First-principles data

At the r²SCAN+rVV10 level, CuAlSe2(110) [I-42d] on top of MgSiAs2(110) [I-42d] (remark: this method missed its lab check) shows a VBM of CuAlSe2 relative to MgSiAs2 of 0.24 eV and a CBM of CuAlSe2 relative to MgSiAs2 of 0.31 eV.